DFT results

formula; space group; system; method; remark; result
amorphous GaZnO_x (Ga/Zn = 2/1); -; "O atom (bonded to 2 Ga and 2 Zn; to 2 Ga and 1 Zn without the defect; 2.77 Å from the defect) at an O vacancy holding one H (charge -1; as H on metal; the missing O was bonded to 2 Ga and 1 Zn; nearest metals Ga at 1.7 Å, Zn at 2.0 Å, Ga at 2.5 Å, Zn at 3.0 Å and Ga at 3.1 Å)"; r2SCAN meta-GGA; "such values missed their lab check; a learned potential made the glass; metals trap two of the electrons"; "quadrupole coupling C_Q of ¹⁷O 3.59 MHz; field-gradient asymmetry η 0.06"
aqueous-phase [Nb(O₂)₃(H₂O)₂]−; -; "roughly dodecahedral, singlet, ligand bound by 6 O; ligand, in any protonation state: peroxide"; ωB97M-V/SMD//B3LYP-D4 with no outer waters; -; "lowest Wiberg bond order from Nb to the ligand's O 0.65; highest Wiberg bond order from Nb to the ligand's O 0.71; lowest Wiberg bond order from Nb to water 0.23; highest Wiberg bond order from Nb to water 0.29"
amorphous InZnO_x (In/Zn = 2/1); -; "O atom (bonded to 2 In and 2 Zn; 3.82 Å from the defect) at interstitial H (charge -1; as a hydroxyl; nearest metals Zn at 2.3 Å, In at 2.5 Å, In at 2.7 Å, In at 2.8 Å and In at 2.9 Å)"; HSE06 on r2SCAN geometries; "such values missed their lab check; a learned potential made the glass; it may ionize in a larger cell; metals trap two of the electrons, and in HSE06 such forms are almost never as stable as charge +1"; quadrupole coupling C_Q of ¹⁷O -2.73 MHz
amorphous Ga-Zn oxide (Ga:Zn = 1:1); -; O atom (bonded to 2 Ga and 1 Zn at 1.82 to 1.94 Å), defect-free, quenched sample 8; r2SCAN meta-GGA; "such values missed their lab check; a learned potential made the glass"; "quadrupole coupling C_Q of ¹⁷O 5.54 MHz; field-gradient asymmetry η 0.83"
Zr diffusion along the coincidence interface of Ir(111) with O-terminated α-quartz SiO₂(0001); -; matched at 13:4 surface cells, rotated by 13.9°, SiO2 strained by -0.4% and -0.4%; r2SCAN meta-GGA; "this method missed its lab check; an idealized interface; metastable, as the host can rebuild around the defect; the defect probably lies lower away from the interface; may depend on the cell's width"; "activation energy including any defect formation (along [-101]) 2.21 eV; activation energy including any defect formation (along [1-21]) 2.21 eV; activation energy in the easiest direction minus the bulk's -1.89 eV; activation energy in the easiest direction minus the bulk's, plus the segregation energy -5.68 eV"
gaseous Ti(CF3)4; -; name: tetrakis(trifluoromethyl)titanium; ωB97M-V//ωB97X-D3(BJ); not checked against measurements; "vertical electron affinity 3.41 eV; adiabatic electron affinity 4.13 eV; anion vertical detachment energy 4.66 eV"
amorphous In-Ga oxide (In:Ga = 1:5); -; "O atom (bonded to 3 Ga; 2.94 Å from the defect) at interstitial H (charge -1; as a hydroxyl; nearest metals Ga at 2.4 Å, Ga at 2.5 Å, Ga at 2.5 Å, Ga at 2.7 Å and Ga at 2.8 Å)"; r2SCAN meta-GGA; "not checked against measurements; a learned potential made the glass; metals trap two of the electrons, and in HSE06 such forms are almost never as stable as charge +1; without the cell's charged background, about 0.2 eV higher per unit of positive charge; with the core hole its sign may differ"; "initial-state O 1s binding-energy shift (relative to its element's mean in the defect-free film) -0.37 eV; initial-state O 1s binding-energy shift (relative to the same atom without the defect) 0.61 eV"
cubic Y2O3; Ia-3; Ca on Y's site next to N on O's site, charge +1, spin 1/2, on the Y site with 6 O at a mean 2.28 Å, about C1 symmetry, nucleus: O with 4 Y at 2.22 to 2.35 Å, 3.01 Å from the atom with the most spin; r2SCAN on HSE06 geometries; -; net spin on the atom (in its Voronoi cell) 0.008 electrons
gas-phase abstraction Ti(N(CH3)2)2Cl2 + O → Ti(CH3NCH2)(N(CH3)2)Cl2 + OH; -; -; ωB97M-V//ωB97X-D3(BJ); -; "Eckart tunneling factor at the highest transition state (100 °C) 1; Eckart tunneling factor at the highest transition state (200 °C) 1; Eckart tunneling factor at the highest transition state (300 °C) 1; Eckart tunneling factor at the highest transition state (400 °C) 1"
amorphous multicomponent oxide with In, Ga and Zn cations in a mole ratio of 1:4:1; -; "O atom (neighbours Ga at 1.89 Å (which has 4 O), Ga at 1.98 Å (4 O), Ga at 1.98 Å (4 O), In at 2.57 Å (5 O); 2.51 Å from the defect) at an O vacancy (charge +2; the missing O was bonded to 2 In and 1 Ga; nearest metals Ga at 2.2 Å, In at 2.5 Å, In at 2.6 Å, Ga at 3.1 Å and In at 3.4 Å)"; LAK with a full core hole on r2SCAN geometries; "such values missed their lab check; a learned potential made the glass"; "shift of the onset of the O K-edge absorption (relative to the same atom without the defect) -0.41 eV; shift of the centroid of the O K-edge absorption (relative to the same atom without the defect) -0.32 eV"
an O vacancy near the interface of orthorhombic HfO2(100) on amorphous SiO2; -; 4.5 Å into the orthorhombic HfO2 from interface 1, at a site bonded to 3 Hf; HSE06 hybrid DFT; "one site in one model; this method missed its lab check"; isotropic Hf-177 hyperfine coupling of the atom with the most spin (charge state -1) -18.6 MHz
Si substituting for Ir at the coincidence interface of IrAl(110) with Ta-terminated WC-type TaN(0001); -; one solute atom per 1.14 nm², matched at 9:16 surface cells, rotated by 5.9°, TaN strained by -0.4% and -4.2%; RPBE; "the same calculation in r2SCAN missed its lab check; an idealized interface, with no sites tried inside the TaN; the conductor would break within itself first"; Rice-Wang change in the work of separation per solute atom (negative if embrittling) (solute on the TaN fracture surface) -0.87 eV
Si(100)-(2×1), with one H on each dimer atom; -; "surface Si atom (bonded to H and 2 Si, and to Ni of the adsorbate; 0.3 Å above the adsorbate-free surface's top heavy atom) beside the adsorbed product of the step Si-H* + NiCp2 → Si-Ni(C5H5)* + CpH, coverage 0.85 per nm²"; r2SCAN+rVV10; the product may have lower forms; "bond length Si-H 1.50 Å; shortest bond length Si-Si 2.39 Å; longest bond length Si-Si 2.42 Å; bond length Si-Ni (to the adsorbate) 2.34 Å"
gaseous Zr(NHMe)(NMe2)3⁻; -; doublet, anion of: tris(dimethylamido)(methylamido)zirconium; ωB97X-D3(BJ); the ion is at best metastable; zero-point energy 8.011 eV
atomic fluorine adsorbed on ruthenium (0001) with fluorine preadsorbed at 11.8 atoms/nm²; -; 1.02 nm² cell; rev-vdW-DF2; -; shortest bond from adsorbate F to surface Ru 2.12 Å
ZrO₂; P2₁/c; baddeleyite structure, axes a < b < c, β = 99°, in tension along [001], other stresses relaxed; r2SCAN meta-GGA; -; lowest phonon frequency (over a small supercell's wavevectors without the translations, negative if imaginary, at 7.5% tensile strain) 2.95 THz